Calculations on lead zirconate [R-3c] with r2SCAN shifted to the HSE06 gap + SOC yield a refractive index at 589 nm (across c) of 2.55 and a refractive index at 589 nm (along c) of 2.51. Experimentally, PbZrO3 (Pbam) has a refractive index of 2.16 (at 589 nm, least principal value) and a refractive index of 2.18 (at 589 nm, middle principal value).

Calculations on CrIn2KCl6 [P2_1/c] with r2SCAN+U+rVV10 shifted to the HSE06 gap yield a refractive index at 589 nm (at 15° from a) of 2.09, a refractive index at 589 nm (at 14° from c) of 2.12 and a refractive index at 589 nm (along b) of 2.19.

Calculations on Ga2Mn2Se5 [P-3m1] with r2SCAN+rVV10 shifted to the HSE06 gap yield a refractive index at 589 nm (across c) of 2.93 and a refractive index at 589 nm (along c) of 3.38.

With r2SCAN+rVV10 shifted to the HSE06 gap, we obtain for PtO2 [P63mc] a refractive index at 589 nm (across c) of 2.99 and a refractive index at 589 nm (along c) of 2.28.

Calculations on NaMnPO4 [Cmcm] with r2SCAN+U shifted to the HSE06 gap yield a refractive index at 589 nm (along a) of 1.66, a refractive index at 589 nm (along b) of 1.69 and a refractive index at 589 nm (along c) of 1.68. Measurements on NaMnPO4 (natrophilite, Pnma) find a refractive index of 1.674 (at 589 nm, middle principal value) and a refractive index of 1.671 (single crystal, at 589 nm, least principal value, natural mineral, minor Fe for Mn).

Calculations on RbK3Te2O6 [P-3] with r2SCAN shifted to the HSE06 gap yield a refractive index at 589 nm (across c) of 1.77 and a refractive index at 589 nm (along c) of 1.67.

Calculations on PbCaNa2Cl6 [R3] with r2SCAN shifted to the HSE06 gap + SOC yield a refractive index at 589 nm (across c) of 1.83 and a refractive index at 589 nm (along c) of 1.81.

With r2SCAN+rVV10 shifted to the HSE06 gap, we obtain for PaIn3Y3Se8 [R-3m] a refractive index at 589 nm (across c) of 2.88 and a refractive index at 589 nm (along c) of 3.03.

With r2SCAN+U shifted to the HSE06 gap, we obtain for Fe4OF7 [Cm] a refractive index at 589 nm (at 45° from a) of 1.65, a refractive index at 589 nm (along b) of 1.84 and a refractive index at 589 nm (at 20° from c) of 1.90.

Calculations on CaSrLi2Br6 [R3] with r2SCAN+rVV10 shifted to the HSE06 gap yield a refractive index at 589 nm (across c) of 1.82 and a refractive index at 589 nm (along c) of 1.81.

Calculations on Rb2PdBr2Cl2 [Pmm2] with r2SCAN+rVV10 shifted to the HSE06 gap yield a refractive index at 589 nm (along a) of 1.63, a refractive index at 589 nm (along b) of 1.89 and a refractive index at 589 nm (along c) of 1.88.

Calculations on K4MgZnSn2 [C2/m] with r2SCAN shifted to the HSE06 gap yield a refractive index at 589 nm (along b) of 3.28, a refractive index at 589 nm (at 24° from c) of 3.91 and a refractive index at 589 nm (at 23° from a) of 4.71.

Calculations on UP2O6F2 [P-3m1] with r2SCAN+rVV10 shifted to the HSE06 gap yield a refractive index at 589 nm (across c) of 1.67 and a refractive index at 589 nm (along c) of 1.59.

Calculations on PmCeRb2S4 [P2/m] with r2SCAN+rVV10 shifted to the HSE06 gap yield a refractive index at 589 nm (perpendicular to the ab plane) of 1.99, a refractive index at 589 nm (along b) of 2.09 and a refractive index at 589 nm (along a) of 2.09.

Calculations on CeCoH6 [R-3m] with r2SCAN shifted to the HSE06 gap yield a refractive index at 589 nm (across c) of 2.43 and a refractive index at 589 nm (along c) of 2.51.

Calculations on Eu2GeO7C [P-1] with r2SCAN shifted to the HSE06 gap yield a refractive index at 589 nm (at 22° from c) of 1.96, a refractive index at 589 nm (at 35° from a) of 2.08 and a refractive index at 589 nm (at 34° from b) of 2.10.

Calculations on Bi2PdK2 [Cmcm] with r2SCAN+rVV10 shifted to the HSE06 gap yield a refractive index at 589 nm (along a) of 2.78, a refractive index at 589 nm (along b) of 2.89 and a refractive index at 589 nm (along c) of 3.19.

Calculations on NiCr3(PO4)4 [Pm] with r2SCAN+U shifted to the HSE06 gap yield a refractive index at 589 nm (along c) of 1.53, a refractive index at 589 nm (along b) of 1.61 and a refractive index at 589 nm (along a) of 1.91.

Calculations on ReK2I4Cl2 [C2/m] with r2SCAN+rVV10 shifted to the HSE06 gap yield a refractive index at 589 nm (nearly perpendicular to the bc plane) of 2.10, a refractive index at 589 nm (at 15° from c) of 2.41 and a refractive index at 589 nm (at 12° from b) of 2.46.

With r2SCAN+rVV10 shifted to the HSE06 gap, we obtain for La2HBr3 [C2/m] a refractive index at 589 nm (along b) of 2.00, a refractive index at 589 nm (perpendicular to the bc plane) of 0.84 and a refractive index at 589 nm (along c) of 2.16.

With r2SCAN+rVV10 shifted to the HSE06 gap, we obtain for Ba2EuCl7 [P21/c] a refractive index at 589 nm (nearly perpendicular to the ab plane) of 1.17, a refractive index at 589 nm (along b) of 1.50 and a refractive index at 589 nm (at 7° from a) of 2.14.

With r2SCAN+rVV10 shifted to the HSE06 gap, we obtain for indium(III) telluride [Cc] a refractive index at 589 nm (at 27° from a) of 3.49, a refractive index at 589 nm (along b) of 3.54 and a refractive index at 589 nm (at 57° from c) of 3.73.

With r2SCAN shifted to the HSE06 gap, we obtain for AmRa2F8 [C2/m] a refractive index at 589 nm (along b) of 1.61, a refractive index at 589 nm (at 3° from c) of 1.64 and a refractive index at 589 nm (nearly perpendicular to the bc plane) of 1.65.

With r2SCAN shifted to the HSE06 gap, we obtain for TmNbO4 [C2/c] a refractive index at 589 nm (along b) of 2.09, a refractive index at 589 nm (nearly perpendicular to the bc plane) of 2.13 and a refractive index at 589 nm (at 8° from c) of 2.22.

Calculations on MgBiF6 [P-31c] with r2SCAN shifted to the HSE06 gap yield a refractive index at 589 nm (across c) of 1.36 and a refractive index at 589 nm (along c) of 0.91.

Calculations on Nb8BaO14 [Pbam] with r2SCAN shifted to the HSE06 gap yield a refractive index at 589 nm (along a) of 3.24, a refractive index at 589 nm (along b) of 3.10 and a refractive index at 589 nm (along c) of 3.53.

With r2SCAN shifted to the HSE06 gap + SOC, we obtain for PbNa2P2O7 [P-1] a refractive index at 589 nm (at 23° from c) of 1.69, a refractive index at 589 nm (at 29° from a) of 1.70 and a refractive index at 589 nm (at 44° from b) of 1.71.

With r2SCAN+rVV10 shifted to the HSE06 gap, we obtain for V2PaTl3Te6 [C2/m] a refractive index at 589 nm (along b) of 3.66, a refractive index at 589 nm (at 19° from c) of 3.54 and a refractive index at 589 nm (at 36° from a) of 3.61.

With r2SCAN shifted to the HSE06 gap, we obtain for KSrBe2B2O6F [P6_3/m] a refractive index at 589 nm (across c) of 1.60 and a refractive index at 589 nm (along c) of 1.56.

Calculations on CaSb3F15 [P212121] with r2SCAN shifted to the HSE06 gap yield a refractive index at 589 nm (along a) of 1.47, a refractive index at 589 nm (along b) of 1.47 and a refractive index at 589 nm (along c) of 1.46.

Calculations on PuZnKTe3 [Cmcm] with r2SCAN+rVV10 shifted to the HSE06 gap yield a refractive index at 589 nm (along a) of 3.60, a refractive index at 589 nm (along b) of 2.64 and a refractive index at 589 nm (along c) of 2.99.

Calculations on Ti5Mn3Y3Ca5O24 [P1] with r2SCAN+U shifted to the HSE06 gap yield a refractive index at 589 nm (at 11° from c) of 2.44, a refractive index at 589 nm (at 41° from b) of 2.50 and a refractive index at 589 nm (at 41° from a) of 3.10.